First-principles data

Calculations on Ba5Al6 (space group P-6m2) with rev-vdW-DF2 yield a density of states within about 0.4 eV of the Fermi energy of 0.632 states/eV per atom. Calculations on orthorhombic intermetallic Fe3Pt2Pd (space group Imma) (AFM stacking of FM (110) layers) with DFT (r2SCAN) yield a density of states within about 0.4 eV of the Fermi energy of 0.849 states/eV per atom, a maximum spin magnetic moment on a single atom of 3.333 Bohr magnetons and an E − E_FM (reference started ferromagnetic) of 82.29 meV per Fe atom.